Calculated properties

Q: What does r²SCAN+rVV10//rev-vdW-DF2 give for HCOOH* dissociation into HCO* and OH* on Ru(0001) (remark: not checked against measurements)?
A: The ΔE<sub>rxn</sub> (species adsorbed separately) is -0.65 eV.

Task: estimate the r²SCAN+rVV10//rev-vdW-DF2 result for the dissociation of Rh(acac)(CO)<sub>2</sub>* into Rh(CO)<sub>2</sub>* and acac* on the Rh(211) surface (acac: acetylacetonate) (remark: this method puts whole depositions too far uphill; the slab's lower magnetic state isn't used).
Answer: ΔE<sub>rxn</sub> (species adsorbed separately) -0.34 eV